When the (001) surface of Cu2As [P4/nmm] (17.8 Å film) is calculated with PBE, the mean distance to the nearest neighbour is 2.527 Å, the distance between the film's outermost nuclei is 15.59 Å and the shortest distance between two atoms is 2.448 Å.
When SnGeBi2Sb2Te8 [C2/m] is calculated with PET-MAD-S 1.6 (machine-learned potential), the elastic Debye temperature is 150.3 K.
We ran optB88-vdW on PtPdGeSi [Pmn21] and found that its density of states within about 0.2 eV of the Fermi level is 0.253 states/eV per atom.
When the (0001) face of rhombohedral Sb (14.7 Å film) is calculated with PBEsol, the density of states within about 0.2 eV of the Fermi level is 0.122 states/eV per atom.